formula, symmetry, method, longitudinal speed of sound in a polycrystal [km/s], transverse speed of sound in a polycrystal [km/s], elastic Debye temperature [K]
Cr3Si-type Mo3Sn, -, MACE-MPA-0 (machine-learned potential), 6.377, 3.264, 426.6
Zr7AlN2, "Fm-3m, cubic", PET-MAD-S 1.6 (machine-learned potential), 5.856, 3.226, 406.1
MoCo5, "Cmmm, orthorhombic", r2SCAN, 6.020, 3.281, 484.9
MgSnF6, Fm-3m, MACE-MPA-0 (machine-learned potential), 6.164, 3.513, 460.2